First-principles data

Q: What does ωB97M-V//r2SCAN+rVV10 give for SiH3(NiPr2) on an unpassivated Si(100) wafer surface, p(2×2) with buckled dimers (coverage 0.85 per nm², reacted: split into SiC6H16N (on Si) and H (on Si), 1 Si-H bond opened) (remark: the same calculation in r2SCAN+rVV10 missed its lab check; other products may be lower)?
A: The ΔE_ads, reactive, from the gas phase (exothermic < 0) is -2.91 eV.

Q: What does HSE06-D3//r2SCAN+rVV10 give for atomic H adsorbed on amorphous SiO2 with 2.1 OSiMe3 and 2.1 OH per nm² (coverage 0.69 per nm², reacted: CH4 (with CH3 from the surface, unbound)) (remark: not checked against measurements; one small patch, and a learned potential made the glass; the surface is metastable, as it has a lower form; other products may be lower)?
A: The ΔE_ads, reactive, from the gas phase (exothermic < 0) is -0.84 eV.